DFT results

Formula, Symmetry, Case, Theory, Remark, Result, experiment
3R-TaSe2, -, at 4 GPa, HSE06+D3(BJ), -, frequency of the lowest Γ-point optical mode (negative values denote imaginary frequencies) 158.4 1/cm, -
orthorhombic CaAg3Ga2, Cmmm, -, HISS, -, DOS within ~0.2 eV of EF 0.252 states/eV per atom, -
cubic LiTaIrAl, F-43m, -, HSE06, -, calculated band gap Eg 1.06 eV, -
GdTlS2, R-3m, -, HSE06, -, calculated band gap Eg 2.12 eV, -
tetragonal RbMgAgTe2, I-4m2, -, PET-OMat-S (machine-learned potential), -, isotropic shear modulus μ (Hill approximation) 8.14 GPa; Hill-averaged Young's modulus 21.39 GPa; elastic stiffness c11 45.82 GPa; elastic stiffness c12 7.10 GPa; elastic stiffness c13 10.27 GPa; elastic stiffness c33 28.40 GPa, -
Mo, Ibam, -, r2SCAN, -, D_calc 10.01 g cm⁻³; average nearest-neighbor distance ⟨dNN⟩ 2.560 Å; cell parameter a 4.653 Å; lattice constant b 8.069 Å; lattice constant c 5.089 Å; mean first-shell distance at the Mo site 2.791 Å, "Mo (bc cubic, Im-3m): density 10.2 g/cm³ (293 K)"
V3WSi2, Fmm2, on the lattice of Ta3WSi2, PBEsol, doubtful, λe-ph 0.859; electronic MFP λe (T = 300 K) 1.256 nm, -
BeZn3Te4, P-4m2, -, GW (G0W0@r2SCAN), -, calculated minimum direct band gap 2.884 eV, -
CaFeOS, P21, -, PBEsol, -, E_f -1.62 eV atom⁻¹, -
MgHf3N4, Pm-3m, +1.2% shear strain between [001] and [110], PET-OMAD-S (machine-learned potential), -, E_strained − E_unstrained 0.789 meV atom⁻¹; shear component of the stress tensor 1.885 GPa, -
monoclinic ordered AgAlSe0.5S1.5, C2, -, HSE06, -, highest zone-center phonon frequency of the computed cell 437.0 1/cm, -
NaCd2InSe3S, Cm, -, r2SCAN+rVV10, -, orientationally averaged effective hole mass (harmonic average) 0.403 m_e, -
MgGaN, P4/nmm, -, PET-OMAD-S (machine-learned potential), -, volume 12.5 Å³/atom, -
CaPdF6, Fm-3m, -, EV93, -, ⟨ε∞⟩ 2.305; n∞ (orientational average) 1.518; signed birefringence (nε − nω) 0.000, -
Sn2OH2, C2/m, -, r2SCAN+rVV10, -, frequency of the lowest Γ-point optical mode (negative values denote imaginary frequencies) 42.69 1/cm, -
WP2, Cmc21, -, MS-B86bl, -, DOS within ~0.2 eV of EF 0.176 states/eV per atom, -